{"formula": "BiSbI6", "sg": "R3", "case": "freestanding sheet, 3 layers", "xc": "PBE+D3(BJ)", "calculated band gap [eV]": 2.17}
{"formula": "Sb4STe5", "sg": "P1", "case": "Cl substituting for Te (site 3 of 5), 1 in 15", "xc": "PBE+D3(BJ)", "lattice constant a [Å]": 4.246, "lattice constant b [Å]": 7.305, "lattice constant c [Å]": 10.06, "mean distance from the doped site to its 3 nearest neighbours [Å]": 2.930, "change in volume per atom [%]": -0.216}
{"formula": "(11-20)-oriented 2H-Si0.5Ge0.5 surface", "case": "3.9 Å film, hydrogen-capped", "xc": "PBE", "electron affinity [eV]": 2.57}
{"formula": "HfC", "sg": "I4/mmm", "case": "under +0.5% of biaxial strain in the (001) plane", "xc": "WC", "density of states within about 0.4 eV of the Fermi level [states/eV per atom]": 0.151}